DFT (r2SCAN) gives a Ga atom (neighbours O at 1.90, 2.01, 2.01, 2.05 and 2.18 Å; H at 1.73 Å; nearest metal Ga at 2.96 Å; 1.73 Å from the defect) at an O vacancy holding one H (charge 0; as H on metal; the missing O was bonded to 3 Ga; nearest metals Ga at 2.2 Å, Ga at 2.4 Å, Ga at 2.6 Å, Ga at 3.1 Å and Ga at 3.3 Å) in non-crystalline Ga2O3 (remark: a learned potential made the glass; this form is never the stable one in HSE06) an atomic s spin population ρ_s in the PAW sphere of 0.002 electrons, a p-electron spin moment of the atom within its PAW sphere of 0.002 electrons and a d-orbital spin population in the atom's PAW sphere of 0.002 electrons. HSE06 on r2SCAN geometries predicts that an O atom (neighbours Ga at 1.84 Å (which has 4 O), Ga at 1.88 Å (3 O), Ga at 1.93 Å (5 O); 2.98 Å from the defect) at an O vacancy (charge +1; the missing O was bonded to 3 Ga; nearest metals Ga at 1.7 Å, Ga at 1.8 Å, Ga at 2.3 Å, Ga at 3.4 Å and Ga at 3.4 Å) in amorphous ternary oxide containing gallium and zinc in a mole ratio of 5 to 1 (remark: a learned potential made the glass; this form is never the stable one in HSE06) has an atomic s spin population ρ_s in the PAW sphere of 0.007 electrons and a p-electron spin moment of the atom within its PAW sphere of 0.050 electrons. DFT (r2SCAN) predicts that a Ga atom (neighbours O at 1.86, 1.95, 2.00, 2.05, 2.08 and 2.10 Å; nearest metal Zn at 2.82 Å; 4.76 Å from the defect) at an O vacancy (charge +1; the missing O was bonded to 1 In and 2 Ga; nearest metals Ga at 1.8 Å, Ga at 2.0 Å, In at 3.1 Å, Ga at 3.2 Å and Zn at 3.3 Å) in amorphous In-Ga-Zn-O (In:Ga:Zn = 1:4:1) (remark: a learned potential made the glass; this form is never the stable one in HSE06) has an atomic s spin population ρ_s in the PAW sphere of 0.004 electrons, a p-electron spin moment of the atom within its PAW sphere of 0.003 electrons and a d-orbital spin population in the atom's PAW sphere of 0.001 electrons. DFT (r2SCAN) gives a Zn atom (neighbours O at 1.99, 2.01, 2.11, 2.12 and 2.30 Å; nearest metal Zn at 3.00 Å; 3.66 Å from the defect) at interstitial H (charge 0; as H on metal; nearest metals Zn at 1.7 Å, Zn at 1.8 Å, Ga at 3.1 Å, Ga at 3.2 Å and Zn at 3.7 Å) in amorphous In-Ga-Zn-O (In:Ga:Zn = 1:1:4) (remark: a learned potential made the glass; the structure isn't a minimum in HSE06; this form is never the stable one in HSE06) an atomic s spin population ρ_s in the PAW sphere of -0.001 electrons, a p-electron spin moment of the atom within its PAW sphere of -0.001 electrons and a d-orbital spin population in the atom's PAW sphere of 0.005 electrons. DFT (r2SCAN) gives an O atom (neighbours Zn at 2.02 Å (which has 4 O), In at 2.11 Å (4 O), In at 2.24 Å (6 O), In at 2.30 Å (6 O); 5.44 Å from the defect) at an O vacancy (charge +1; the missing O was bonded to 2 In, 1 Ga and 1 Zn; nearest metals In at 2.4 Å, In at 2.4 Å, Zn at 2.5 Å, Ga at 2.7 Å and Ga at 3.2 Å) in amorphous In-Ga-Zn-O (In:Ga:Zn = 2:1:3) (remark: a learned potential made the glass; it may ionize in a larger cell; this form is never the stable one in HSE06) an atomic s spin population ρ_s in the PAW sphere of 0.007 electrons and a p-electron spin moment of the atom within its PAW sphere of 0.062 electrons. HSE06 on r2SCAN geometries predicts that an O atom (neighbours Ga at 1.78 Å (which has 3 O), In at 2.09 Å (6 O), In at 2.19 Å (6 O); 3.19 Å from the defect) at an O vacancy holding one H (charge 0; as H on metal; the missing O was bonded to 1 In and 2 Ga; nearest metals In at 1.9 Å, Ga at 2.0 Å, Ga at 2.3 Å, Ga at 3.2 Å and Ga at 3.6 Å) in amorphous ternary oxide containing indium and gallium in a mole ratio of 1 to 5 (remark: a learned potential made the glass; this form is never the stable one in HSE06) has an atomic s spin population ρ_s in the PAW sphere of 0.002 electrons and a p-electron spin moment of the atom within its PAW sphere of 0.042 electrons. DFT (r2SCAN) gives an O atom (neighbours Ga at 1.89 Å (which has 4 O), Ga at 1.92 Å (4 O), In at 2.37 Å (6 O), In at 2.38 Å (4 O); 2.63 Å from the defect) at an O vacancy (charge +1; the missing O was bonded to 2 In and 1 Ga; nearest metals In at 2.0 Å, In at 2.1 Å, Ga at 2.3 Å, Ga at 3.5 Å and In at 3.8 Å) in a-InGaZnO4 model prepared by cooling at 270 K/ps (remark: a learned potential made the glass; this form is never the stable one in HSE06) an atomic s spin population ρ_s in the PAW sphere of 0.007 electrons and a p-electron spin moment of the atom within its PAW sphere of 0.048 electrons. LAK on r2SCAN geometries predicts that an O atom (neighbours Zn at 1.91 Å (which has 4 O), Zn at 1.95 Å (4 O), Zn at 1.96 Å (5 O), Zn at 2.02 Å (4 O); H at 2.14 Å; 2.14 Å from the defect) at interstitial H (charge 0; as H on metal; nearest metals Zn at 1.7 Å, Zn at 2.0 Å, Zn at 2.2 Å, Zn at 2.7 Å and Zn at 2.8 Å) in amorphous ternary oxide containing indium and zinc in a mole ratio of 1 to 3 (remark: a learned potential made the glass; the structure isn't a minimum in HSE06; this form is never the stable one in HSE06) has an atomic s spin population ρ_s in the PAW sphere of 0.005 electrons and a p-electron spin moment of the atom within its PAW sphere of 0.078 electrons.